DFT results

[transition-state theory on RPBE//r²SCAN+rVV10] amorphous SiO2 with 4.1 OH per nm², etch step (*O)2SiF2 + HF(g) → (*O)SiF3 + *OH (HF breaking the Si-O back bond, with a neighbouring group of the surface as the proton's relay; once the site has reacted with 1 HF), at a site where one Si atom starts bonded to F at 1.57, F at 1.58, O at 1.59, O at 1.61 Å, 1.45 nm² cell (remark: r2SCAN+rVV10 missed its lab check on barriers; a lower path may exist; one patch of a glass that a learned potential made; one site of one small amorphous model; the surface is metastable, as it has a lower form): log10(rate/s⁻¹) per free site, from the gas at 1 Torr and 25 °C = -27.7, log10(rate/s⁻¹) per free site, from the gas at 1 Torr and 250 °C = -14.6, log10(rate/s⁻¹) per free site, from the gas at 1 Torr and 600 °C = -7.6, log10(k/s⁻¹) from the adsorbed state at 25 °C = -21.5, log10(k/s⁻¹) from the adsorbed state at 250 °C = -6.8
[transition-state theory on ωB97M-V//r²SCAN+rVV10] AlN(10-10) with NH2 on every surface Al and H on every surface N, one per atom, reaction N-H* + SiH2Cl2 → N-SiH2Cl* + HCl (first ligand exchange), 0.93 nm² surface cell (remark: r2SCAN+rVV10 missed its lab check on barriers; a barrierless path may exist; a higher saddle may lie on the way; the saddle may be that of another motion): log10(rate/s⁻¹) per free site from the gas at 1 Torr, 100 °C = -4.1, log10(rate/s⁻¹) per free site from the gas at 1 Torr, 200 °C = -3.1, log10(rate/s⁻¹) per free site from the gas at 1 Torr, 300 °C = -2.4, log10(rate/s⁻¹) per free site from the gas at 1 Torr, 400 °C = -1.9, log10(k/s⁻¹) from the adsorbed state at 100 °C = -2.9, log10(k/s⁻¹) from the adsorbed state at 200 °C = 0.6
[transition-state theory on rev-vdW-DF2//r²SCAN+rVV10] Si(110) surface with each topmost Si atom bonded to one F atom, etch step (*Si)(*SiF)2SiF + MeOH(g) → (*Si)(*SiF)2Si(OCH3) + HF(g) (MeOH replacing F), 1.25 nm² surface cell (remark: r2SCAN+rVV10 missed its lab check on barriers): log10(r/s⁻¹) for barrier crossing per vacant site from the gas at 1 Torr and 25 °C = -8.4, log10(r/s⁻¹) for barrier crossing per vacant site from the gas at 1 Torr and 250 °C = -4.3, log10(r/s⁻¹) for barrier crossing per vacant site from the gas at 1 Torr and 600 °C = -2.0, log10(k/s⁻¹) for barrier crossing from the adsorbed state at 25 °C = -4.6, log10(k/s⁻¹) for barrier crossing from the adsorbed state at 250 °C = 2.5, log10(k/s⁻¹) for barrier crossing from the adsorbed state at 600 °C = 6.4
[transition-state theory on HSE06-D3(BJ)//r²SCAN+rVV10 with a ωB97M-V cluster correction] Ge(111) surface with each topmost Ge atom bonded to one F atom, etch step (*Ge)3GeF + HF(g) → (*Ge)2GeF2 + *GeH (HF breaking the Ge-Ge back bond), 1.25 nm² surface cell (remark: r2SCAN+rVV10 missed its lab check on barriers; a structure isn't fully relaxed): log10(r/s⁻¹) for barrier crossing per vacant site from the gas at 1 Torr and 25 °C = -26.6, log10(r/s⁻¹) for barrier crossing per vacant site from the gas at 1 Torr and 250 °C = -14.1, log10(r/s⁻¹) for barrier crossing per vacant site from the gas at 1 Torr and 600 °C = -7.3
[transition-state theory on rev-vdW-DF2//r²SCAN+rVV10] YF3 (010), ligand transfer F* + SiCl2(CH3)2 → Cl* + SiFCl(CH3)2, which hands Cl to a top Y atom (originally bonded to 8 F), 1.66 nm² surface cell (remark: r2SCAN+rVV10 missed its lab check on barriers; a higher saddle may lie on the way; the saddle covers only a later part of the step): log10(rate/s⁻¹) per free site, from the gas at 1 Torr and 150 °C = -2.2, log10(rate/s⁻¹) per free site, from the gas at 1 Torr and 250 °C = -1.7, log10(rate/s⁻¹) per free site, from the gas at 1 Torr and 350 °C = -1.2, log10(k/s⁻¹) from the adsorbed state at 150 °C = 4.8, log10(k/s⁻¹) from the adsorbed state at 250 °C = 6.2, log10(k/s⁻¹) from the adsorbed state at 350 °C = 7.1
[transition-state theory on RPBE//r²SCAN+rVV10] clean Si(001)-(2×1) surface with one C substituted just below the reaction site, reaction PH3(g) → PH2* + H* (dissociative adsorption) at the two atoms of one dimer (bare Si and bare Si), 2.36 nm² surface cell (remark: r2SCAN+rVV10 missed its lab check on barriers): log10(rate/s⁻¹) per free site from the gas at 1 Torr, 400 °C = 1.7, log10(rate/s⁻¹) per free site from the gas at 1 Torr, 600 °C = 1.8, log10(rate/s⁻¹) per free site from the gas at 1 Torr, 800 °C = 2.0, log10(rate/s⁻¹) per free site from the gas at 1 Torr, 1000 °C = 2.1
[transition-state theory on ωB97M-V//r²SCAN+rVV10] β-Si3N4 (0001) surface with NH2 and NH densities of 6.0 and 6.0 nm⁻², respectively, reaction N-Zr(C5H5)(NMe2)2* + NH3 → N-Zr(C5H5)(NH2)(NMe2)* + HNMe2 (co-reactant's ligand exchange; following N-H* + ZrCp(NMe2)3 → N-Zr(C5H5)(NMe2)2* + HNMe2; the grafted Zr is bonded to one NH of the surface), 1.50 nm² surface cell (remark: r2SCAN+rVV10 missed its lab check on barriers): log10(rate/s⁻¹) per free site from the gas at 1 Torr, 100 °C = -3.7, log10(rate/s⁻¹) per free site from the gas at 1 Torr, 200 °C = -2.5, log10(rate/s⁻¹) per free site from the gas at 1 Torr, 300 °C = -1.7, log10(rate/s⁻¹) per free site from the gas at 1 Torr, 400 °C = -1.1, log10(k/s⁻¹) from the adsorbed state at 100 °C = 3.7, log10(k/s⁻¹) from the adsorbed state at 200 °C = 5.7
[transition-state theory on rev-vdW-DF2//r²SCAN+rVV10] clean Si(001)-2×1, with one Ge atom just under the site, reaction SiH4(g) → SiH3* + H* (dissociative adsorption) at the two atoms of one dimer (bare Si and bare Si), 2.36 nm² cell (remark: r2SCAN+rVV10 missed its lab check on barriers): log10(rate/s⁻¹) per free site from the gas at 1 Torr, 400 °C = 2.8, log10(rate/s⁻¹) per free site from the gas at 1 Torr, 600 °C = 2.9, log10(rate/s⁻¹) per free site from the gas at 1 Torr, 800 °C = 3.0, log10(rate/s⁻¹) per free site from the gas at 1 Torr, 1000 °C = 3.1, log10(k/s⁻¹) from the adsorbed state at 400 °C = 9.8, log10(k/s⁻¹) from the adsorbed state at 600 °C = 10.3